DFT results

According to DFT (r2SCAN), the (010) surface of VCr (Cmmm) (6.2-Å-thick slab) has a mean distance to the nearest neighbour of 2.453 Å, a distance between the film's outermost nuclei of 4.274 Å and a shortest distance between two atoms of 2.435 Å.